Task: estimate the DFT (r2SCAN) result for the (11-20) surface of CsY2TlSe4 in P-6m2 (10.3 Å film).
Answer: conduction band minimum below the vacuum level 2.19 eV

Q: What does DFT-PBEsol give for a monoclinic barium calcium telluride BaCa<sub>4</sub>Te<sub>5</sub>(110) slab in C2/m, monoclinic (8.6 Å slab)?
A: The conduction band minimum below the vacuum level is 2.94 eV.

Task: estimate the DFT (r2SCAN) result for a hexagonal scandium indium sulfide ScInS<sub>2</sub>(11-20) slab in P6<sub>3</sub>/mmc, hexagonal (5.5 Å slab).
Answer: conduction band minimum below the vacuum level 3.23 eV

Task: estimate the hybrid DFT (HSE06) result for a monoclinic indium gallium phosphide In<sub>5</sub>GaP<sub>6</sub>(100) slab in C2, monoclinic (6.2 Å slab).
Answer: conduction band minimum below the vacuum level 4.24 eV

Q: What does HISS give for a monoclinic In<sub>4</sub>AlP<sub>2</sub>As<sub>3</sub>(010) slab in Cm, monoclinic (4.2 Å slab)?
A: The conduction band minimum below the vacuum level is 3.43 eV.

Q: What does r²SCAN+D4+SOC give for a monoclinic BaCuBSe<sub>3</sub>(001) slab in C2/m, monoclinic (21.2 Å slab)?
A: The conduction band minimum below the vacuum level is 3.24 eV.

Q: What does r²SCAN+D3(BJ)-ATM give for a free-standing 2D crystal of hafnium zirconium sulfide HfZrS<sub>4</sub>?
A: The conduction band minimum below the vacuum level is 5.16 eV.

Q: What does optB88-vdW give for the (11-20) surface of CsAuF6 in R-3 (11.9 Å film)?
A: The conduction band minimum below the vacuum level is 6.72 eV.

Q: What does DFT (LDA) give for a calcium metagermanate perovskite(001) slab in Pnma, orthorhombic (7.9 Å slab)?
A: The conduction band minimum below the vacuum level is 4.80 eV.

Q: What does optB86b-vdW give for a Se-on-S substitution in a sheet of zirconium disulphide (3.12% Se doping)?
A: The conduction band minimum below the vacuum level is 5.37 eV.

Task: estimate the DFT (r2SCAN) result for an orthorhombic Rb<sub>2</sub>PdN<sub>2</sub>O<sub>4</sub>Cl<sub>2</sub>(100) slab in Cmce, orthorhombic (7.6 Å slab).
Answer: conduction band minimum below the vacuum level 3.18 eV

Q: What does WC give for the (11-20) surface of CaBe2P2 in P-3m1 (9.3 Å film)?
A: The conduction band minimum below the vacuum level is 2.79 eV.

Task: estimate the DFT-PBEsol result for a trigonal Al<sub>4</sub>P<sub>3</sub>As(11-20) slab in P3m1, trigonal (3.9 Å slab).
Answer: conduction band minimum below the vacuum level 3.83 eV

Q: What does DFT-PBEsol give for the (100) surface of AgInSe2 in Pna21 (3.7 Å film)?
A: The conduction band minimum below the vacuum level is 3.94 eV.

Task: estimate the DFT (r2SCAN) result for a tetragonal Sr<sub>4</sub>Sb<sub>2</sub>O(100) slab in I4mm, tetragonal (9.9 Å slab).
Answer: conduction band minimum below the vacuum level 2.20 eV

Q: What does hybrid DFT (HSE06) give for a monoclinic Bi<sub>3</sub>AsTe<sub>3</sub>(010) slab in P2<sub>1</sub>/m, monoclinic (8.6 Å slab)?
A: The conduction band minimum below the vacuum level is 4.57 eV.

Q: What does HISS give for a neutral Se vacancy (site 2 of 3) in a sheet of Hf2Pt2S3Se5 (36-atom cell) (remark: doubtful)?
A: The conduction band minimum below the vacuum level is 4.68 eV.

Q: What does DFT (r2SCAN) give for the (111) surface of CdO in Pm-3n (3.6 Å film)?
A: The conduction band minimum below the vacuum level is 4.17 eV.

Task: estimate the hybrid DFT (HSE06) result for a monoclinic hafnium(IV) oxide(001) slab in C2/m, monoclinic (8.1 Å slab).
Answer: conduction band minimum below the vacuum level 3.29 eV
Experiment gives HfO2 (phase not stated) an electron affinity of 2.5 eV.

Q: What does PBEsol+D3 give for a triclinic lanthanum gold sulfide La<sub>3</sub>AuS<sub>6</sub>(110) slab in P-1, triclinic (3.6 Å slab)?
A: The conduction band minimum below the vacuum level is 4.28 eV.

Q: What does DFT-PBEsol give for a monoclinic GeSi<sub>5</sub>(010) slab in P2<sub>1</sub>/m, monoclinic (H-terminated 7.7 Å slab)?
A: The conduction band minimum below the vacuum level is 3.56 eV.

Task: estimate the WC result for the (001) surface of PbS2 in Pnnm (10.9 Å film).
Answer: conduction band minimum below the vacuum level 3.88 eV

Task: estimate the hybrid DFT (HSE06) result for a triclinic InSb<sub>2</sub>Se(010) slab in P-1, triclinic (20.9 Å slab).
Answer: conduction band minimum below the vacuum level 3.85 eV

Task: estimate the DFT (r2SCAN) result for the (001) surface of rutile-type PdF2 in P42/mnm (3.5 Å film).
Answer: conduction band minimum below the vacuum level 5.46 eV